Calculated properties

[GAM] orthorhombic Sr4O2TeSe in Amm2, No. 38 (remark: doubtful: the cell and its end members may not have kept one structure): mixing energy relative to Sr2OTe and Sr2OSe in the Cmcm structure = 7.867 meV atom⁻¹